Simulation summary

Formula; Symmetry; Functional; Volume [Å³/atom]
RuCu8; I4/mmm; GGA-PBEsol; 12
La2Ce4CoSn2; Amm2; GGA-PBEsol; 26